Simulation summary

r2SCAN+rVV10 gives P63mc ZnO(11-20) on Pnna SnWO4(010) a work of separation (WoS) of 0.867 J/m2, a shortest film–substrate distance of 2.15 Å and an interface dipole potential of 0.697 eV.
r2SCAN predicts that chalcopyrite CaGeN2 has a calculated minimum direct energy gap of 3.29 eV.